Computed values

half-Heusler MgNiBi (space group F-43m) was studied in the relaxation of a second structure type (r2SCAN), where its DFT bandgap change ΔEg on going to the ZrBeSi-type phase equals 0.00 eV and its relative volume change on going to the ZrBeSi-type phase equals -3.2 %.

ZrPtSn (space group F-43m) was studied in the relaxation of a second structure type (r2SCAN), where its DFT bandgap change ΔEg on going to the ZrBeSi-type phase equals -1.12 eV and its relative volume change on going to the ZrBeSi-type phase equals -11.0 %.

half-Heusler ScPdSb (space group F-43m) was studied in the relaxation of a second structure type (r2SCAN), where its DFT bandgap change ΔEg on going to the ZrBeSi-type phase equals -0.33 eV and its relative volume change on going to the ZrBeSi-type phase equals -4.2 %.